{"formula": "MoSn3Te8", "sg": "P3m1", "xc": "mTASK", "remark": "doubtful", "electronic DOS in a window of about ±0.4 eV centered on the Fermi energy [states/eV per atom]": 0.385, "maximum local spin moment [Bohr magnetons]": 2.679}
{"formula": "Au4Y4SiGe3", "sg": "Cm", "xc": "vdW-DF3-opt1", "electronic DOS in a window of about ±0.4 eV centered on the Fermi energy [states/eV per atom]": 0.440}